We ran r²SCAN on F-site O (next to 1 V) in Cs2VF4 (I4/mmm, #139) (site fraction 1/20) (remark: not the ground state; doubtful: the run may have ended in a false, metastable or unconverged electronic or spin state) and found that its calculated widest gap in the density of states around EF is 1.493 eV and its calculated energy gap between occupied and unoccupied states is 0.000 eV.

We ran DD-RSH-CAM on K4Cu2SbBi (Amm2, #38) and found that its calculated widest gap in the density of states around EF is 1.696 eV and its calculated energy gap between occupied and unoccupied states is 1.696 eV.

We ran HSE12 on ordered Sn1.5GeSi0.5N4 (Cm, #8) and found that its calculated widest gap in the density of states around EF is 2.373 eV and its calculated energy gap between occupied and unoccupied states is 2.373 eV.

We ran HSE06+D3(BJ) on AuAgF5 (C2/c, #15) and found that its calculated widest gap in the density of states around EF is 1.970 eV and its calculated energy gap between occupied and unoccupied states is 0.000 eV.

We ran GGA-PBEsol on Fr-site Cs in Fr2MoAgBr6 (Fm-3m, #225) (site fraction 1/8) and found that its calculated widest gap in the density of states around EF is 0.369 eV and its calculated energy gap between occupied and unoccupied states is 0.369 eV.

When Te-site Ag in α-TeO2 (P41212, #92) (site fraction 1/16) is calculated with HSE, the calculated widest gap in the density of states around EF is 1.861 eV, the calculated energy gap between occupied and unoccupied states is 0.839 eV, the net spin magnetic moment per cell is 1 μ_B and the largest atomic spin magnetic moment is 0.269 μ_B. When undoped TeO2 (α, P41212) is measured, the optical gap is 3.75 eV.

We ran HSE on Br-site Se (5-fold site) in CsBeBr3 (C2/m, #12) (site fraction 1/24) and found that its calculated widest gap in the density of states around EF is 3.064 eV, its calculated energy gap between occupied and unoccupied states is 1.769 eV, its net spin magnetic moment per cell is 1 μ_B and its largest atomic spin magnetic moment is 0.446 μ_B.

When Mg-site Cd in post-perovskite MgSiO3 (site fraction 1/6) is calculated with GGA-PBEsol, the calculated widest gap in the density of states around EF is 4.173 eV and the calculated energy gap between occupied and unoccupied states is 4.173 eV. Measurements on undoped MgSiO3 (enstatite, Pbca) find a band gap of 8.8 eV (300 K, normal-incidence specular reflectance).

When K3AuSe2 (R-3c, #167) is calculated with r2SCAN+D4, the calculated widest gap in the density of states around EF is 2.488 eV and the calculated energy gap between occupied and unoccupied states is 2.488 eV.

We ran HSE on a neutral Te monovacancy (site 7 of 10) in ordered Mg0.1Cd0.1Zn0.8Te (P1, #1) (cell size N_atoms = 40) and found that its calculated widest gap in the density of states around EF is 2.063 eV and its calculated energy gap between occupied and unoccupied states is 2.063 eV.

When thortveitite-type Sc2Ge2O7 (C2/m) is calculated with r2SCAN0, the calculated widest gap in the density of states around EF is 7.473 eV and the calculated energy gap between occupied and unoccupied states is 7.473 eV.

We ran DFT-LDA on O-site S (next to 3 Ni) in Ni3ZnO7 (R-3, #148) (site fraction 1/28) and found that its calculated widest gap in the density of states around EF is 0.628 eV and its calculated energy gap between occupied and unoccupied states is 0.628 eV.

When As substituting for P (site 4 of 4) in In2GaBP4 (Pm) (1 in 16) is calculated with HISS, the calculated widest gap in the density of states around EF is 1.254 eV and the calculated energy gap between occupied and unoccupied states is 1.254 eV.

When CsCuS (Cmcm) is calculated with r²SCAN, the calculated widest gap in the density of states around EF is 1.781 eV and the calculated energy gap between occupied and unoccupied states is 1.781 eV.

When neutral As on the Ga site (next to 4 P) in Ga6P4SbAs (C222, #21) (cell size N_atoms = 48) is calculated with evGW0@r2SCAN, the calculated widest gap in the density of states around EF is 0.763 eV and the calculated energy gap between occupied and unoccupied states is 0.763 eV.

We ran HSE on a neutral F monovacancy in a sheet of ZrF4 (cell size N_atoms = 40) and found that its calculated widest gap in the density of states around EF is 7.587 eV, its calculated energy gap between occupied and unoccupied states is 0.179 eV, its net spin magnetic moment per cell is 1 μ_B and its largest atomic spin magnetic moment is 0.171 μ_B.

When As-site Sb in ordered InP0.75As0.25 (Pmm2, #25) (site fraction 1/4) is calculated with CAM-B3LYP, the calculated widest gap in the density of states around EF is 3.163 eV and the calculated energy gap between occupied and unoccupied states is 3.163 eV.

We ran HSE on Zn-site Bi in ordered Hg0.75Zn0.25S0.5Se0.5 (Cmm2, #35) (site fraction 1/4) and found that its calculated widest gap in the density of states around EF is 1.011 eV and its calculated energy gap between occupied and unoccupied states is 0.000 eV.

When Sn-site Mo in chalcopyrite CdSnAs2 (I-42d, #122) (site fraction 1/8) is calculated with PBE0, the calculated widest gap in the density of states around EF is 1.170 eV, the calculated energy gap between occupied and unoccupied states is 1.170 eV, the net spin magnetic moment per cell is 2 μ_B and the largest atomic spin magnetic moment is 1.488 μ_B. As measured, undoped CdSnAs2 (chalcopyrite, I-42d) has a band gap of 0.26 eV (298 K).

We ran r2SCAN+D3(BJ) on a neutral interstitial H atom in MgCdZn4S6 (P3m1, #156) (cell size N_atoms = 36) (remark: doubtful: the moment doesn't fit the electron count, so bands are partly filled on this k-mesh) and found that its calculated widest gap in the density of states around EF is 1.987 eV and its calculated energy gap between occupied and unoccupied states is 0.000 eV.

We ran DD-r2SCANH on BeCdZn2S4 (Cm, #8) and found that its calculated widest gap in the density of states around EF is 3.636 eV and its calculated energy gap between occupied and unoccupied states is 3.636 eV.

When Ga7HgP4As4 (P1, #1) (distant pair) is calculated with HSE, the calculated widest gap in the density of states around EF is 0.562 eV and the calculated energy gap between occupied and unoccupied states is 0.562 eV.

We ran HSE06+D3(BJ) on Al-site Hg in AuAlS2 (Ibam, #72) (site fraction 1/8) and found that its calculated widest gap in the density of states around EF is 1.947 eV and its calculated energy gap between occupied and unoccupied states is 0.000 eV.

When a neutral interstitial O atom in SrAsH (R3m, #160) (cell size N_atoms = 48) is calculated with evGW@r2SCAN, the calculated widest gap in the density of states around EF is 1.924 eV and the calculated energy gap between occupied and unoccupied states is 1.924 eV.

We ran HSE on wolframite-type ScTaO4 and found that its calculated widest gap in the density of states around EF is 5.832 eV and its calculated energy gap between occupied and unoccupied states is 5.832 eV.

When Si-site P (site 3 of 4) in ordered Ge0.25Si0.75 (P-4m2, #115) (site fraction 1/24) is calculated with HSE, the calculated widest gap in the density of states around EF is 0.693 eV and the calculated energy gap between occupied and unoccupied states is 0.000 eV.

We ran r2SCAN+rVV10 on a neutral S interstitial in GeBi4S7 (Cm, #8) (cell size N_atoms = 36) and found that its calculated widest gap in the density of states around EF is 0.928 eV and its calculated energy gap between occupied and unoccupied states is 0.928 eV.

When a neutral Al interstitial in Cd2SnO4 (Pbam) (28-atom cell) is calculated with HSE, the calculated widest gap in the density of states around EF is 0.814 eV and the calculated energy gap between occupied and unoccupied states is 0.000 eV.

When a neutral F monovacancy (site 2 of 2) in Ba2AgCuTe2F2 (P-4m2, #115) (cell size N_atoms = 32) is calculated with DD-RSH-CAM (remark: doubtful), the calculated widest gap in the density of states around EF is 1.229 eV.

We ran HLE17 on Sb-site Bi (next to 6 Te) in GeSb4STe6 (P-3m1, #164) (site fraction 1/12) and found that its calculated widest gap in the density of states around EF is 0.503 eV and its calculated energy gap between occupied and unoccupied states is 0.503 eV.

We ran r2SCANh on Ta-site Ti in GdTaO4 (P2/c, #13) (Ti doping level: 25%) and found that its calculated widest gap in the density of states around EF is 4.509 eV, its calculated energy gap between occupied and unoccupied states is 0.000 eV, its net spin magnetic moment per cell is 27 μ_B and its largest atomic spin magnetic moment is 6.775 μ_B.

We ran RS-DDH on a neutral K interstitial in RbK2LaBr6 (R3, #146) (cell size N_atoms = 40) and found that its calculated widest gap in the density of states around EF is 5.359 eV, its calculated energy gap between occupied and unoccupied states is 1.728 eV, its net spin magnetic moment per cell is 1 μ_B and its largest atomic spin magnetic moment is 0.466 μ_B.